Computed values

Q: What does r2SCAN+rVV10//rev-vdW-DF2 give for the reaction AlH2(dmap)* → AlH2* + dmap* on Al/Ni-terminated NiAl(110) (dmap: 1-dimethylamino-2-propoxide) (remark: this method puts whole depositions too far uphill)?
A: The reaction energy (each species adsorbed separately) is 0.79 eV.

Q: What does optB88-vdW//r2SCAN+rVV10 give for HfCl4 adsorbed on a full inhibitor layer of benzenethiol (bound by PhSH + OH* → C6H5S* + H2O; 4.2 per nm²), less one molecule per cell, on a-HfO2 with a surface OH coverage of 6.7 per nm² (1.19 nm² cell) (remark: not checked against measurements; one patch of a glass that a learned potential made)?
A: The molecular adsorption energy (negative if bound) is -1.27 eV.

Q: What does DD-PBE0 on HSE06 geometries give for a pair made of In on a lattice site and Ga on a lattice site in diamond cubic Si (space group Fd-3m) (charge -1, spin 1/2, about C3v symmetry, nucleus: Si with 4 Si at 2.34 to 2.36 Å, 6.19 Å from the atom with the most spin, mean of 3 alike) (remark: the isotropic part lacks core polarization)?
A: The isotropic ²⁹Si hyperfine coupling a is -13.4 MHz and the axial ²⁹Si hyperfine coupling b (A∥ = a + 2b) is -3.13 MHz.

Q: What does HSE06 give for atokite (SnPd3) (r2SCAN structure)?
A: The ballistic conductance per area (across the (001) plane) is 0.208 ×10¹⁵ S/m², the ballistic conductance per area (across the (110) plane) is 0.207 ×10¹⁵ S/m² and the ballistic conductance per area (across the (111) plane) is 0.196 ×10¹⁵ S/m².

Q: What does PBEsol ΔSCF on r2SCAN+rVV10 geometries give for a surface O atom (bonded to H and 2 Al, and to Al of the adsorbate; donating 2 H bonds to O; 0.2 Å above the adsorbate-free surface's top heavy atom) beside intact adsorbed AlMe2F on hydroxylated α-Al2O3(0001) surface with 15.3 bridging OH groups per nm² (coverage 0.73 per nm²) (remark: its lab check passed, but had no case like this)?
A: The core-level O 1s binding energy (from the vacuum level of the adsorbate-free surface, calibrated to one measured line) is 536.48 eV and the core-level O 1s binding-energy shift (relative to the substrate's own line) is 2.14 eV.

Task: estimate the HISS result for Cu on Hf's site in HfZrO4 (space group Pc) (net spin 3 μB at charge +2 and 4 μB at charge +1, in a metastable form at charge +1) (remark: the same atoms are lower as another defect; one charge is never the lowest (negative U); the host also self-traps holes; such barriers missed their lab check, and real ones can be far lower).
Answer: classical capture barrier from the configuration-coordinate curves (hole capture at charge +1) 0.00 eV and Marcus capture barrier (hole capture at charge +1) 0.00 eV

Task: estimate the harmonic transition-state theory on r2SCAN+rVV10//rev-vdW-DF2 result for the reaction cyclo[CH2CH2CH2CH2CH]* → cyclo[CH2CH2CH2CHCH]* + H* on Al-terminated Al3Ta(110) (remark: the same calculation in rev-vdW-DF2 missed its lab check on barriers).
Answer: log10 of the forward rate constant in s⁻¹ (200 °C) 2.5, log10 of the forward rate constant in s⁻¹ (300 °C) 4.4, log10 of the forward rate constant in s⁻¹ (400 °C) 5.7 and log10 of the backward rate constant in s⁻¹ (300 °C, per site at unit coverages) 10.7

Task: estimate the r2SCAN-D4/SMD//B3LYP-D4 with 12 explicit outer waters result for [Fe(H2O)6]²⁺ + C6H5N3 ⇌ [Fe(C6H5N3)(H2O)5]²⁺ + H2O in water (ligand, in any protonation state: benzotriazole) (remark: the same calculation in ωB97M-V/SMD missed its lab check; the method's mean absolute error on like measurements is 1.9 log units).
Answer: log10 of the binding constant at 25 °C 0.8